Within DFT-PBEsol, TaNbPt2Au8 (space group C2/m) (on the lattice of TaNbPt2Pd8) is found to have a lowest optical phonon frequency at Γ (imaginary shown as negative) of 67.05 1/cm.